[DFT (PBEsol)] RuNiSi2 in P21, no. 4: shortest nearest-neighbor distance = 2.353 Å
[DFT (PBE)] Hf4PtCd in C2/m: shortest nearest-neighbor distance = 2.904 Å
[DFT (LDA)] Bi3SbSeTe5 in Cm, no. 8: shortest nearest-neighbor distance = 2.865 Å
[DFT (PBEsol)] HfTiGa2As2 in C2, no. 5: shortest nearest-neighbor distance = 2.663 Å
[DFT (PBE)] Nb5VN3 in Cm, no. 8: shortest nearest-neighbor distance = 2.045 Å
[DFT (PBE)] Al4P2AsSb in Cm, no. 8: shortest nearest-neighbor distance = 2.388 Å
[DFT (PBEsol)] TiIrSi2 in P21/m: shortest nearest-neighbor distance = 2.424 Å
[DFT (PBEsol)] β-GaAlO3: shortest nearest-neighbor distance = 1.767 Å
[DFT (PBE)] CoNiGeSi in P21, no. 4: shortest nearest-neighbor distance = 2.312 Å
[DFT (PBE)] R-Nb2O5 in C2/m: shortest nearest-neighbor distance = 1.758 Å
[DFT (PBE)] VMoNi4 in C2/m, no. 12: shortest nearest-neighbor distance = 2.503 Å
[DFT (r2SCAN)] monoclinic ZrO2 in P21/c, no. 14: shortest nearest-neighbor distance = 2.058 Å
[DFT (PBEsol)] Al2Cu in C2/m, no. 12: shortest nearest-neighbor distance = 2.619 Å
[DFT (r2SCAN)] In2GaAlP4 in Cm, no. 8: shortest nearest-neighbor distance = 2.357 Å
[DFT (LDA)] Se2SiO6 in P21/c, no. 14: shortest nearest-neighbor distance = 1.712 Å
[DFT (PBE)] In4GaSb5 in Cm: shortest nearest-neighbor distance = 2.703 Å